Simulation summary

compound  symmetry  case  functional  remark  result
Zr migration in bulk fcc Cu  -  -  DFT (r2SCAN)  this method missed its lab check  activation energy including any defect formation 1.56 eV
reaction Ti(CH3)Cp2* → Ti(CH3)(Cp)* + (Cp)* on Si-terminated TiSi(210) (axes b < c < a)  -  -  rev-vdW-DF2  this method puts whole depositions too far uphill  reaction energy (each species adsorbed separately) -0.89 eV
rock-salt MgO with 4 Ga for Mg and 2 Mg vacancies in 16 formula units  -  lowest arrangement found, stress-free, space group C2/m, pseudocubic axes a ≤ b ≤ c  PBEsol on r2SCAN+rVV10 geometries  not checked against measurements  mean Born effective charge of Mg along a 2.03 e; mean Born effective charge of Mg along b 2.03 e; mean Born effective charge of Mg along c 1.94 e; mean Born effective charge of Ga along a 2.83 e; mean Born effective charge of Ga along b 2.86 e; mean Born effective charge of Ga along c 3.37 e
InGaZnO₄ (amorphous, OH coverage 6.9 nm⁻²)  -  reaction O-H* + SiCl4 → O-SiCl3* + HCl (first ligand exchange), 1.16 nm² cell  rev-vdW-DF2//r2SCAN+rVV10  r2SCAN+rVV10 missed its lab check on barriers; a higher saddle may lie on the way; one patch of a glass that a learned potential made  activation barrier (from the adsorbed state) 0.62 eV; transition-state energy (relative to the separated reactants) -0.29 eV; reverse barrier (from the adsorbed products) 0.81 eV; overall barrier (largest rise from any state to a later one, desorption included) 0.62 eV
O₂ on the (111) surface of rhodium precovered with 3.0 PF₃ species per nm²  -  1.01 nm² cell  optB88-vdW//rev-vdW-DF2  the same calculation in rev-vdW-DF2 missed its lab check on clean surfaces  adsorption energy (negative if bound) -1.74 eV
Si(100)-(2×1), with one NH2 and one H on each dimer, and every NH2 on the same side of the row  -  reaction N-H* + ZrCp(NMe2)3 → N-Zr(C5H5)(NMe2)2* + HNMe2 (first ligand exchange), 1.18 nm² cell  transition-state theory on HSE06-D3(BJ)//r2SCAN+rVV10 with a ωB97M-V cluster correction  r2SCAN+rVV10 missed its lab check on barriers  log10 of the rate constant of crossing the barrier in s⁻¹ (from the adsorbed state, 100 °C) 6.0; log10 of the rate constant of crossing the barrier in s⁻¹ (from the adsorbed state, 200 °C) 7.2; log10 of the rate constant of crossing the barrier in s⁻¹ (from the adsorbed state, 300 °C) 7.9; log10 of the rate constant of crossing the barrier in s⁻¹ (from the adsorbed state, 400 °C) 8.4
adsorbate-free bixbyite In₂O₃(111)  -  etch step *InF + HF(g) → *InF-F + H (on 1 O) (HF splitting its H-F bond; once the site has reacted with 1 HF), 1.78 nm² cell  RPBE//r2SCAN+rVV10  not checked against measurements  adsorption energy before reaction (negative if bound) -0.57 eV; reaction energy (from the separated reactants to the product) -0.59 eV
bare (0001)-oriented ruthenium surface  -  surface Ru atom (bonded to 9 Ru, and to C of the adsorbate; level with the adsorbate-free surface's top heavy atom; one of 2 alike) beside intact adsorbed CoCp2, coverage 0.99 per nm²  PBEsol ΔSCF on r2SCAN+rVV10 geometries  its lab check passed, but had no case like this; may be in another magnetic state  core-level Ru 3d5/2 binding energy (from the Fermi level, calibrated to one measured line) 279.61 eV; core-level Ru 3d5/2 binding-energy shift (relative to the substrate's own line) -0.39 eV
bare (0001) surface of hexagonal La₂O₃  -  band of the Hf-Cl stretch of Cl bonded to Hf and La (one mode per cell) at the reacting site after the step HfCl4 → HfCl3* + Cl*, 1.2 nm² cell  r2SCAN+rVV10  not checked against measurements; other bonds also changed, which the equation doesn't show; the product may have lower forms  infrared intensity (per cell, field normal to the surface) 0.5 km/mol
regular O atom near the interface of amorphous SiO₂ on β-Ga₂O₃(2̄01)  -  1.0 Å into the β-Ga2O3 from interface 1, total charge +1, reaction: O-H → H on another O, sought towards the channel's middle  r2SCAN + transition-state theory with a kT/h prefactor  one path at one site in one model; not checked against measurements  log10 of the zero-point-corrected forward rate per second (at 125 °C) -10.4; log10 of the zero-point-corrected forward rate per second (at 400 °C) -0.7; log10 of the zero-point-corrected reverse rate per second (at 125 °C) -10.7; log10 of the zero-point-corrected reverse rate per second (at 400 °C) -0.8
amorphous indium gallium oxide with an atomic In:Ga ratio of 3:1  -  Ga atom (neighbours O at 1.82, 1.88 and 1.94 Å; H at 1.55 Å; nearest metal In at 2.75 Å; 1.55 Å from the defect) at interstitial H (charge -1; as H on metal; nearest metals Ga at 1.6 Å, In at 2.3 Å, In at 3.0 Å, Ga at 3.4 Å and In at 3.5 Å)  DFT (r2SCAN)  such values missed their lab check; a learned potential made the glass; usually not the lowest form at this charge; includes a lasting rearrangement of the glass  quadrupole coupling C_Q of ⁷¹Ga -25.5 MHz; field-gradient asymmetry η 0.53
monoclinic zirconia  -  mercury on the zirconium site (Hg_Zr), charge -1, spin 1/2, about C1 symmetry, nucleus: O with 2 Zr at 2.08 to 2.11 Å and 1 Hg at 2.20 Å, with the most spin  hybrid DFT (HSE06)  this charge is never the stable one  isotropic ¹⁷O hyperfine coupling a -50.7 MHz; axial ¹⁷O hyperfine coupling b (A∥ = a + 2b) -62.4 MHz; quadrupole coupling eQVzz/h of ¹⁷O -8.32 MHz; field-gradient asymmetry η 0.33; net spin on the atom (in its Voronoi cell) 0.384 electrons; net s spin on the atom (in its PAW sphere) 0.009 electrons
reaction SiH2I2* → SiH2I* + I* on Si-terminated C54-TiSi2(111) precovered with 3.9 (Cp) per nm²  -  1.82 nm² cell  RPBE//rev-vdW-DF2  an adsorbed state may be short-lived; it may split as it lands; the layer has a lower arrangement that the search missed; the barrier may be far too high, as the top wasn't joined to the reactant; no saddle, as the path falls straight to the products; the reactant is unbound in this method, so this means little  energy of the proposed path's top above the adsorbed reactant 1.98 eV
wurtzite AlN  P63mc  W on Al's site, net spin 0 μB at charge +3 and 1 μB at charge +2  DFT (r2SCAN)  such values missed their lab check  relaxation energy (charge +3, from the geometry of charge +2) 0.77 eV; Huang Rhys factor (charge +3, from the geometry of charge +2) 13; effective phonon energy (charge +3, along the +3/+2 configuration coordinate) 50 meV; relaxation energy (charge +2, from the geometry of charge +3) 0.76 eV; Huang Rhys factor (charge +2, from the geometry of charge +3) 13; effective phonon energy (charge +2, along the +3/+2 configuration coordinate) 49 meV
gaseous PtH(PH2)Cl2(CO)2  -  -  ωB97X-D3(BJ)  -  dipole moment 2.15 D
amorphous gallium zinc oxide with an atomic Ga:Zn ratio of 1:1  -  O atom (bonded to 1 Ga and 3 Zn; 2.84 Å from the defect) at interstitial H (charge -1; as H on metal; nearest metals Ga at 1.6 Å, Zn at 2.1 Å, Ga at 2.9 Å, Zn at 3.0 Å and Zn at 3.3 Å)  LAK on r2SCAN geometries  such values missed their lab check; a learned potential made the glass; usually not the lowest form at this charge  quadrupole coupling C_Q of ¹⁷O 2.26 MHz
Na-Al co-doped h-BN-like ZnO (25% Na, 25% Al of cation sites), constrained to be planar  -  stress-free, one quasi-random Zn24Na12Al12O48 cell  HSE06 on r2SCAN+rVV10 geometries  not checked against measurements  energy relative to the wurtzite phase 67.8 meV per formula unit
reaction Mo(CH3C(CH2)(CH3)N)((CH3)3CN)(N(CH3)2)2* → Mo((CH3)3CN)(N(CH3)2)2* + CH3C(CH2)(CH3)N* on Si-terminated Mo5Si3(110)  -  -  optB88-vdW//rev-vdW-DF2  this method puts whole depositions too far uphill  reaction energy (each species adsorbed separately) -1.23 eV
HfZrO4  Pc  Al on Hf's site next to Ti on Hf's site, polar orthorhombic phase, Hf and Zr in alternate (001) planes, charge -2, spin 1/2, about C1 symmetry, nucleus: Al with 6 O at 1.89 to 2.10 Å, part of the defect, 3.61 Å from the atom with the most spin  DD-PBE0 on HSE06 geometries  -  quadrupole coupling eQVzz/h of ²⁷Al -6.32 MHz; net spin on the atom (in its Voronoi cell) 0.000 electrons
reactant complex of the gas-phase oxidative addition Ru(Me-amd)2(CO) + N2H4 → Ru(Me-amd)2(NH2)2(CO)  -  singlet; Me-amd: N,N'-dimethylacetamidinate  ωB97X-D3(BJ)  -  N-N distance (bond that the reaction breaks) 1.43 Å; N-N Mayer bond order (bond that the reaction breaks) 1.07; Ru-N distance (shorter bond that the reaction forms) 2.14 Å; Ru-N Mayer bond order (shorter bond that the reaction forms) 0.49; Ru-N distance (longer bond that the reaction forms) 3.00 Å; Ru-N Mayer bond order (longer bond that the reaction forms) 0.03
monoclinic hafnium oxide  -  lanthanum on the hafnium site neighboring carbon on the oxygen site (La_Hf–C_O), on the O site with 3 Hf neighbours at a mean 2.08 Å, net spin 1 μB at charge +2 and 2 μB at charge +1, in a metastable form at charge +1  hybrid DFT (HSE06)  it has rearranged away from the named sites; one charge is never the lowest (negative U); the host also self-traps holes; such energies were too low in their lab check  vertical emission energy if radiative (hole capture at charge +1) 2.95 eV; vertical photoionization energy (hole release from charge +2) 5.06 eV
the reaction Pt(MeCp)(CH3)3* + H* → Pt(MeCp)(CH3)2* + CH4* on Pt(111)  -  -  RPBE//rev-vdW-DF2  -  activation barrier from the separately adsorbed reactants 1.39 eV
2H-molybdenum ditelluride  -  beryllium on the molybdenum site (Be_Mo)  r2SCAN+rVV10 with HSE06 band edges  not converged with the cell's size; a charge may not be stable  zero phonon line (hole capture at charge -1) 0.64 eV; relaxation energy (hole capture at charge -1) 0.14 eV; mean phonon energy (hole capture at charge -1) 15 meV; lower bound on the Huang Rhys factor (hole capture at charge -1) 9.0; classical barrier to nonradiative capture (hole capture at charge -1) 0.46 eV; emission width at 300 K (hole capture at charge -1) 0.20 eV
VC (vanadium carbide)  Fm3̄m  in tension along [100], other stresses relaxed  DFT (r2SCAN)  past the first instability in r2SCAN  distance between the V-C neighbours that the load stretches most (at 20% tensile strain) 2.487 Å; distance between the V-C neighbours that the load stretches most (at 22.5% tensile strain) 2.539 Å